First-principles data

| formula | symmetry | case | functional | remark | result | experiment |
|---|---|---|---|---|---|---|
| Ce2Al2GeSi | Imm2 | (010) surface, 4.2 Å film | PBE | - | mean distance to the nearest neighbour 2.651 Å; distance between the film's outermost nuclei 2.610 Å; shortest distance between two atoms 2.462 Å | - |
| Ga1 In1 Se1 Te1 | - | neutral In vacancy in a sheet, 36-atom cell | PBE | doubtful | work function 4.87 eV | - |
| Mg1 Ni1 O2 | C2/m | neutral Ni vacancy (site 2 of 2), 24-atom cell | HSEsol | - | calculated widest gap near the Fermi level 1.544 eV; calculated gap between filled and empty levels 0.673 eV; net spin moment of the cell 6 μB; largest spin moment on one atom 1.691 μB | - |
| Bi2Ta3NbGe4Sb2 | I4mm | - | r2SCAN | - | calculated band gap 0.00 eV | - |
| Ga1 In1 O3 | R-3 | neutral Ga self-interstitial, 40-atom cell | PBE+D4 | - | calculated widest gap near the Fermi level 1.149 eV; calculated gap between filled and empty levels 0.000 eV | undoped Ga1 In1 O3 (β-Ga2O3 type, C2/m): band gap = 3.3 eV (approximate) |
| Al1 As1 In1 P1 | Cm | - | revPBE+D3(BJ) | - | volume 23.8 Å³ per atom | - |
| Si3CGe2 | I-4m2 | (100) surface, 7.2 Å film | PBE | - | density of states within about 0.2 eV of the Fermi level 0.246 states/eV per atom | - |
| As1 Li2 P1 Zn2 (11-20) | R3m | 6.2 Å film | LDA | - | electron affinity 3.63 eV | - |
| Bi2 Si1 Zn1 | R3m | - | PBE | - | lattice constant a 4.510 Å; lattice constant c 21.76 Å; density 6.647 g/cm³; mean distance to the nearest neighbour 2.716 Å; shortest distance between two atoms 2.672 Å | - |
| Mo1 S5 Se3 W3 | P3m1 | Sb incorporated on the Se sublattice (site 1 of 3), 1 in 9 | AM05 | doubtful: it includes the strain energy of another functional's geometry | substitution energy 2.30 eV | - |
| Ga3 In1 Se4 | - | Hg incorporated on the In sublattice in a sheet, 1 in 4 | PBEsol+D3 | doubtful: a missing or small moment may come from starting with too little spin, or none | net spin moment of the cell 0.000 μB; largest spin moment on one atom 0.000 μB | - |
| MgCd3S2Se2 | Cm | (010) surface, 4.2 Å film | PBEsol | - | surface energy 0.35 J/m² | - |